Simulation summary

La2MgPt3Zn4 in P-4m2 by r2SCAN => reflectance at 450 nm 41 %, reflectance at 550 nm 53 %, reflectance at 633 nm 63 %, reflectance at 650 nm 64 %
MoZn6 in Fm-3m by r2SCAN => reflectance at 450 nm 43 %, reflectance at 550 nm 43 %, reflectance at 633 nm 43 %, reflectance at 650 nm 43 %
Y6ZnSi2 in Immm by r2SCAN => reflectance at 450 nm 48 %, reflectance at 550 nm 49 %, reflectance at 633 nm 49 %, reflectance at 650 nm 49 %
NiPd2Zn in I4/mmm by r2SCAN => reflectance at 450 nm 60 %, reflectance at 550 nm 65 %, reflectance at 633 nm 63 %, reflectance at 650 nm 62 %
Pd6GaBi in P4/mmm by r2SCAN => reflectance at 450 nm 66 %, reflectance at 550 nm 67 %, reflectance at 633 nm 67 %, reflectance at 650 nm 66 %
Cu8AgAl4 in Pmm2 by r2SCAN => reflectance at 450 nm 61 %, reflectance at 550 nm 63 %, reflectance at 633 nm 64 %, reflectance at 650 nm 65 %
Ca2Au2Zn3 in C2/m by r2SCAN => reflectance at 450 nm 67 %, reflectance at 550 nm 67 %, reflectance at 633 nm 69 %, reflectance at 650 nm 69 %
Ca2Au5Si2 in P4/mmm by r2SCAN => reflectance at 450 nm 59 %, reflectance at 550 nm 60 %, reflectance at 633 nm 60 %, reflectance at 650 nm 60 %
Ta2Ni3Si Laves phase by r2SCAN => reflectance at 450 nm 52 %, reflectance at 550 nm 55 %, reflectance at 633 nm 55 %, reflectance at 650 nm 56 %
YZn5 in P6/mmm by r2SCAN => reflectance at 450 nm 54 %, reflectance at 550 nm 55 %, reflectance at 633 nm 54 %, reflectance at 650 nm 54 %
Y3Pt5Cu2 in P4/mbm by r2SCAN => reflectance at 450 nm 52 %, reflectance at 550 nm 57 %, reflectance at 633 nm 62 %, reflectance at 650 nm 63 %
AgBi3 in Imm2 by r2SCAN+rVV10 => reflectance at 450 nm 66 %, reflectance at 550 nm 70 %, reflectance at 633 nm 69 %, reflectance at 650 nm 69 %
HfPtGe in Pnma by r2SCAN => reflectance at 450 nm 47 %, reflectance at 550 nm 52 %, reflectance at 633 nm 53 %, reflectance at 650 nm 53 %
La3IrIn3Si2 in P-62m by r2SCAN => reflectance at 450 nm 52 %, reflectance at 550 nm 48 %, reflectance at 633 nm 53 %, reflectance at 650 nm 53 %
Ca2Mg in I4/mmm by r2SCAN => reflectance at 450 nm 53 %, reflectance at 550 nm 67 %, reflectance at 633 nm 78 %, reflectance at 650 nm 79 %
BaAgAu2Zn in I-4m2 by r2SCAN => reflectance at 450 nm 56 %, reflectance at 550 nm 63 %, reflectance at 633 nm 65 %, reflectance at 650 nm 65 %